Compound  Space group  Theory  Remark  Energy of mixing from LaCuO2 and GaCuO2 in the R-3m structure [meV/atom]
La2GaCu3O6  #12  DFT-HSE06  doubtful: the cell and its end members may not have kept one structure  99.82